r²SCAN predicts that Ca3In2Ge3O12 garnet has a ⟨q_Bader⟩(Ca) of 1.63 e, a ⟨q_Bader⟩(In) of 2.02 e, a ⟨q_Bader⟩(Ge) of 2.43 e and a ⟨q_Bader⟩(O) of -1.35 e. GW (G0W0 from HSE06) gives In2Se3 in P-3m1 a theoretical E_g of 0.9 eV. As measured, In2Se3 (phase not stated) has a band gap of 1.25 eV (298 K). r²SCAN gives AgTi3S6 in P-31c a 11 component of the elastic stiffness tensor in Voigt notation of 145 GPa, a 12 component of the elastic stiffness tensor in Voigt notation of 37.0 GPa, a 13 component of the elastic stiffness tensor in Voigt notation of 23.4 GPa, a 33 component of the elastic stiffness tensor in Voigt notation of 61.0 GPa, a 44 component of the elastic stiffness tensor in Voigt notation of 11.6 GPa and a 15 component of the elastic stiffness tensor in Voigt notation of 1.0 GPa. r²SCAN gives cubic Rh2ZnIn in No. 225 (remark: metallic, and in good metals electrons carry most of the heat) a bulk-to-shear modulus ratio of 2.40, a speed of sound (longitudinal) of 5.14 km/s, a transverse elastic wave velocity v_t of 2.66 km/s, an average speed of sound of 2.98 km/s, a T_D of 360 K and a minimum lattice thermal conductivity κ_min of 0.96 W/mK. HSE06 predicts that rhombohedral ZnMnCr2O6 in No. 146 has a largest absolute integrated magnetization in any Mn atomic sphere of 2.75 μ_B and a largest absolute integrated magnetization in any Cr atomic sphere of 2.47 μ_B. r²SCAN gives orthorhombic ZnP3 in No. 59 a spectral position of the reflectivity minimum of 530 nm and a dip reflectivity R_dip of 27 %. r²SCAN predicts that hexagonal-diamond Ge in P63/mmc has a theoretical E_g of 0.1 eV. r²SCAN gives tetragonal PdCu3Au4 in No. 123 an interband contribution to ε_2 at 0.5 eV of 73, an interband contribution to ε_2 at 0.75 eV of 26, an interband contribution to ε_2 at 1 eV of 15, an interband contribution to ε_2 at 1.25 eV of 14, an interband contribution to ε_2 at 1.5 eV of 11 and an interband contribution to ε_2 at 2 eV of 10.